We ran rev-vdW-DF2 on a neutral La-on-Zn antisite (site 1 of 2) in La4Zn3Bi8 (Fmm2) (30-atom cell, from the pure elements) (remark: doubtful: it includes the strain energy of another functional's geometry) and found that its defect formation energy is 1.2 eV. We ran MACE-MPA-0 (machine-learned potential) on V(P) (q = 0) (next to 3 Al and 1 In) in InAlPSb (R3m) (32-site supercell, all Δμ = 0 relative to the elemental phases) and found that its defect formation energy is 1.3 eV. We ran PET-OMat-S (machine-learned potential) on V(Al) (q = 0) in Y₃FeAl₃Sn₂ (P6̄2m) (27-site supercell, all Δμ = 0 relative to the elemental phases) and found that its defect formation energy is 2.0 eV. We ran optB88-vdW on Cd(Te) (q = 0) (site 1 of 6) in Cd₃Hg₂ZnTe₆ (Pm) (24-site supercell, all Δμ = 0 relative to the elemental phases) (remark: doubtful: it includes the strain energy of another functional's geometry) and found that its defect formation energy is 2.3 eV. We ran DFT (r2SCAN) on a neutral N vacancy (site 4 of 8) in Sc2InAl5N8 (Pm) (32-atom cell, from the pure elements) and found that its defect formation energy is 5.1 eV. When a neutral P vacancy in Zr2Cu2Si2AsP (P4mm) (32-atom cell, from the pure elements) is calculated with hybrid DFT (HSE06) (remark: doubtful: it includes the strain energy of another functional's geometry), the defect formation energy is 2.7 eV. When V(Ni) (q = 0) in AgNiPtO₄ (Imma) (28-site supercell, all Δμ = 0 relative to the elemental phases) is calculated with hybrid DFT (HSE06) (remark: doubtful: it includes the strain energy of another functional's geometry), the defect formation energy is 5.7 eV. When Vac(Hf) (q = 0) in ordered Hf₀.₅Zr₀.₅V₂ (F4̄3m) (24-site supercell, all Δμ = 0 relative to the elemental phases) is calculated with hybrid DFT (HSE06) (remark: doubtful: it includes the strain energy of another functional's geometry), the defect formation energy is 1.9 eV. When a neutral V-on-W antisite in Zr2V3W (R-3m) (24-atom cell, from the pure elements) is calculated with PET-MAD-S 1.6 (machine-learned potential), the defect formation energy is 0.5 eV. We ran SevenNet-l3i5 (machine-learned potential) on Te(Se) (q = 0) (site 4 of 7) in W₃MoSe₇Te (Pm) (24-site supercell, all Δμ = 0 relative to the elemental phases) (remark: doubtful: it includes the strain energy of another functional's geometry) and found that its defect formation energy is 0.9 eV. We ran DFT (PBEsol) on V(Sr) (q = 0) in Sr₂CaPt₇Si₂ (C2/m) (36-site supercell, all Δμ = 0 relative to the elemental phases) (remark: doubtful) and found that its defect formation energy is 2.8 eV. We ran DFT (PBEsol) on Zr(Si) (q = 0) in Zr₂PtSi₂ (Immm) (35-site supercell, all Δμ = 0 relative to the elemental phases) and found that its defect formation energy is 3.5 eV.